orthorhombic KVMoO<sub>6</sub> (space group Pnma) | evGW0 | theoretical band gap: 5.60 eV
Tl2O (space group R-3m) | hybrid DFT (HSE06) | theoretical band gap: 1.00 eV
Li6YScO6 (space group R3) | DFT (r2SCAN) | theoretical band gap: 5.33 eV
YNi4B4 (space group P42/n) | DFT (r2SCAN) | theoretical band gap: 0.00 eV
tetragonal Ba<sub>2</sub>LuPaO<sub>6</sub> (space group I4/m) | hybrid DFT (HSE06) | theoretical band gap: 5.34 eV
1:2 ordered perovskite Ba<sub>3</sub>MgNb<sub>2</sub>O<sub>9</sub> | hybrid DFT (HSE06) | theoretical band gap: 4.27 eV
rhombohedral Zr<sub>2</sub>SBr<sub>2</sub> (space group R3m) | hybrid DFT (HSE06) | theoretical band gap: 0.00 eV
CaScZrN3 (space group P3m1) | DFT (r2SCAN) | theoretical band gap: 0.95 eV
monoclinic Tl<sub>4</sub>SnSe<sub>3</sub>S (space group Cc) | hybrid DFT (HSE06) | theoretical band gap: 1.69 eV
cubic ZnAl<sub>2</sub>Te<sub>4</sub> (space group Fd-3m) | HSE06+D3 | theoretical band gap: 1.18 eV
orthorhombic GdPtAl<sub>2</sub> (space group Cmcm) | DFT (r2SCAN) | theoretical band gap: 0.00 eV
monoclinic HfTeSe<sub>2</sub> (space group P2<sub>1</sub>/m) | r²SCAN+rVV10 | theoretical band gap: 0.00 eV